DFT results

trigonal LiCrSe2 in P-3m1, (11-20) face, 10.9 Å thin film; r2SCAN+rVV10; ionization potential 5.33 eV
orthorhombic Nb3AsP2 in Fdd2, (100) face, 7.1 Å thin film; HSE06 hybrid DFT (remark: doubtful); ionization potential 4.18 eV
KAg2VO4 in I-42m, (100) surface, 8.7 Å film; HSE06 hybrid DFT; ionization potential 6.17 eV
orthorhombic Ca2SnSe4 in Pbam, (010) face, 11.7 Å thin film; r2SCAN meta-GGA; ionization potential 5.38 eV
trigonal palladium metaarsenate in P-31m, (11-20) face, 9.8 Å thin film; r2SCAN meta-GGA; ionization potential 6.81 eV
monoclinic Cd2P3I in C2/c, (010) face, 13.9 Å thin film; BEEF-vdW; ionization potential 4.77 eV
monoclinic ordered Hf0.4Zr0.4Ti0.2Se2 in Cm, freestanding sheet, 1L; r2SCAN meta-GGA; ionization potential 5.76 eV
monoclinic Zr2TiS4Se2 in Cm, freestanding sheet, 1L; optB88-vdW; ionization potential 6.12 eV
hexagonal CaHgO2 in P63/mmc, (11-20) face, 5.3 Å thin film; SOGGA; ionization potential 4.45 eV
orthorhombic ordered CdSe0.4Te0.6 in Imm2, (100) face, 4.5 Å thin film; HSE06 hybrid DFT; ionization potential 6.03 eV
cubic MgScGa in F-43m, (110) face, 9.0 Å thin film; DFT (PBEsol); ionization potential 3.93 eV
orthorhombic Pb2SnSSe2 in Imm2, (100) face, 6.3 Å thin film; N12; ionization potential 4.25 eV